DFT (r2SCAN) predicts that Rh12Ir3Cu [P4/mmm] has a plasma energy ħω_p of 5.54 eV, a vF,rms of 3.74 ×10⁵ m/s, a λ × ρ0 of 6.56 ×10⁻¹⁶ Ω m², a ħω_p,min of 4.53 eV, a Drude plasma energy (maximum over directions) of 5.99 eV and a resistivity × MFP along the best axis of 5.76 ×10⁻¹⁶ Ω m².
DFT (r2SCAN) predicts that Hf3RhAu2Al3 [P-62m] has a Hf 5d orbital occupancy per atom of 3.0, a barycentre of the filled part of the Hf 5d band referenced to the Fermi energy of -2.39 eV, a Rh 4d orbital occupancy per atom of 8.4, a barycentre of the filled part of the Rh 4d band referenced to the Fermi energy of -3.16 eV, an Au 5d orbital occupancy per atom of 9.4 and a barycentre of the filled part of the Au 5d band referenced to the Fermi energy of -5.84 eV.